Simulation summary

Ni$_\text{Al}$ in zinc-blende AlP was studied in DFT (r2SCAN) (remark: this charge state isn't settled), where its minimum Ni–P interatomic distance in charge state +2 equals 2.23 Å and its off-center distance of the Ni dopant, charge state +2 equals 0.00 Å.
gaseous GeCl3(NEtMe)⁺ (doublet, cation of: trichloro(ethylmethylamino)germane) was studied in ωB97X-D3(BJ) (remark: the ion is at best metastable), where its ZPVE equals 3.135 eV.
Within B2GP-PLYP-D3(BJ)//ωB97X-D3(BJ), the gas-phase ion-pair formation e⁻ + Ir(MeCp)(C4H6) → Ir(MeCp)⁻ + 1,3-C4H6⁺ + e⁻ (ligand: butadiene) (remark: not checked against measurements) is found to have a thermochemical threshold at 0 K of 12.77 eV.
Within ωB97M-V//ωB97X-D3(BJ), the gas-phase dissociation SiH3(OPh)⁻ → SiH2(OPh)⁻ + H (remark: not checked against measurements; the ion is at best metastable) is found to have an energy change on dissociation at 0 K of 1.41 eV.
Within transition-state theory on optB88-vdW//r²SCAN+rVV10, the reaction O-H* + HfCpCl3 → O-HfCl3* + CpH (HfCpCl3 = trichloro(cyclopentadienyl)hafnium) at a full inhibitor layer of (dimethylamino)trimethylsilane (bound by SiMe3(NMe2) + H* → SiC3H9* + C2H7N; 2.8 per nm²), less one molecule per cell, on a-SiO$_{2}$ slab with 4.1 surface OH per nm² (in-plane cell area 1.45 nm², pressure of the gas 10 Pa) (remark: not checked against measurements; one patch of a glass that a learned potential made; the slab has a lower form; with estimated vibrations) is found to have a log10 of net reaction events per site per second at 150 °C, disregarding competing reactions of -7.9, a log10 of net reaction events per site per second at 250 °C, disregarding competing reactions of -6.9 and a log10 of net reaction events per site per second at 350 °C, disregarding competing reactions of -6.2.
The recoil ejection of F from the surface of p(2×2)-reconstructed Si(100) slab (initially adsorbate-free, tilted dimers) with HF added at an areal density of 6.8 nm⁻² (individual trajectory of fluorine recoiling perpendicularly outward from the very top of the slab, initial kinetic energy 8.629 eV, 1 F–Si bond to the surface, 0 K, 1.18 nm² cell) was studied in r²SCAN molecular dynamics, where its PE gain (t = 5.96 fs) equals 1.64 eV, its PE gain (t = 12.88 fs) equals 3.50 eV, its PE gain (t = 21.25 fs) equals 4.83 eV, its PE gain (t = 30.25 fs) equals 5.71 eV, its PE gain (t = 42.25 fs) equals 6.45 eV and its PE gain (t = 57.25 fs) equals 6.91 eV.
Within RPBE on rescaled r²SCAN geometries, a freestanding nanowire (growth direction [001], diameter 1.72 nm) of CuAl$_{2}$ (I4/mcm, no. 140) (78 atoms per unit cell, composition Al$_{52}$Cu$_{26}$) is found to have a density of states at the Fermi level of 0.440 states/(eV atom).
the Be + O system (two neutral atoms in free space) (lowest state found, impact parameter b = 0, vs. E$_{cm}$) was studied in scalar-relativistic CCSD(T) (remark: not checked against measurements; less sure, as one determinant describes the pair poorly), where its minimum internuclear distance at a collision energy of 3000 eV equals 0.0913 Å.
H$_{3}$O⁺-mediated hydrolysis of the Si–O bond of the SiO_xN_y model cluster Si(NH$_{2}$)(OH)$_{2}$-OSiH$_{3}$ in water (explicit solvation by 3 further H2O, 1 mol dm⁻³ etchant, by an associative mechanism) was studied in DLPNO-CCSD(T)/CBS//B3LYP-D4 plus ωB97M-V/SMD solvation (remark: this method missed its lab check), where its free energy of the Si–O bond-breaking transition state TS4 relative to the isolated reactants at 25 °C equals 25.8 kJ/mol and its relative Gibbs energy of the post-reaction complex (25 °C, separated reactants as zero) equals 12.3 kJ/mol.
Within r²SCAN+rVV10, a full inhibitor layer of CF3COOH (bound by CF3COOH → C2O2F3* + ½ H2) on TiN(100) (clean surface) (5.6 molecules per nm² in a 1.78 nm² surface cell) is found to have an electron work function of 5.72 eV.
Within LDA on PBEsol geometries, randomly placed Si atoms on W sites in W (Im-3m) (12.0 per 100 lattice sites) is found to have a density of states at the Fermi level of 0.46 states/(eV atom).
A surface Zn atom (bonded to 3 O, and to N of the adsorbate; 1.5 Å below the adsorbate-free surface's top heavy atom) beside intact adsorbed Zr(NMe2)4 on bare amorphous InGaZnO4 (coverage 0.86 per nm²) was studied in r²SCAN on r²SCAN+rVV10 geometries (remark: one small patch, and a learned potential made the glass; partly dissociated, with a bond stretched by over 18%), where its Bader effective charge of zinc in the ground state equals 1.23 e and its final-state partial charge on Zn from Bader analysis, including the charge of the core hole equals 1.80 e.